DFT results

Ru-Ta-Mo-Ni compound Ru₆Ta₅MoNi₄ (#42)
functional: DFT-r2SCAN
formation energy per atom: -0.04 eV per atom

(11-20)-oriented Ga₂In₂PSb₃ surface (#166), 9.9 Å thin film
functional: DFT-HSE06
remark: doubtful: it includes the strain energy of another functional's geometry
surface energy σ: 0.47 J/m2

pyrite-type SiN₂, substitutional B on the Si site, 1 out of 16
functional: DFT-r2SCAN
lattice parameter along the a axis: 4.426 Å
average distance from the impurity site to the 6 nearest atoms: 1.857 Å
change in cell volume per atom: -0.960 %

β-MoB2 (R-3m), Na substituting for Mo, 1 in 8
functional: TM
density of electronic states g(E) within roughly 0.4 eV on either side of the Fermi level: 0.257 states/eV per atom

IrInO4 (P21/c)
functional: HISS
density of electronic states g(E) within roughly 0.4 eV on either side of the Fermi level: 0.006 states/eV per atom

sodium molybdenum fluoride (Na₂MoF₆) (#162), neutral Mo antisite on the Na site, cell size N_atoms = 27
functional: DFT-r2SCAN
theoretical largest eigenvalue gap in the neighborhood of the Fermi level: 1.919 eV
theoretical HOMO-LUMO gap: 0.000 eV

Heusler MnRu2Ga (Fm-3m), (110) surface, 4.2 Å film
functional: PET-OMat-S (machine-learned potential)
remark: not the ground state
surface energy σ: 2.18 J/m2

magnesium zinc tin oxide (MgZnSnO₄) (#8), substitutional S on the O site (site 5 of 6), 1 out of 16
functional: GW (G₀W₀@r²SCAN)
theoretical HOMO-LUMO gap: 1.661 eV

Ge₂SbAsF₁₀ (#1)
functional: rev-vdW-DF2
average electron effective mass: 1.13 mₑ

barium magnesium antimonide (BaMg₂Sb₂) (#15), substitutional Te on the Sb site, 1 out of 16
functional: DFT (LDA)
remark: doubtful: it includes the strain energy of another functional's geometry
substitution energy E_sub: 0.11 eV

rhombohedral NiLaO₃, substitutional Al on the Ni site, 1 out of 8
functional: DFT-r2SCAN
remark: doubtful: the cells may be in different spin or electronic states, so their differences needn't come from the stated change
lattice parameter along the a axis: 5.449 Å
lattice parameter c: 13.10 Å
average distance from the impurity site to the 6 nearest atoms: 1.905 Å
change in cell volume per atom: 0.946 %

Au-Al compound Au₂Al (#141), (001)-oriented surface, 5.7 Å thin film
functional: DFT-r2SCAN
density of electronic states g(E) within roughly 0.2 eV on either side of the Fermi level: 0.400 states/eV per atom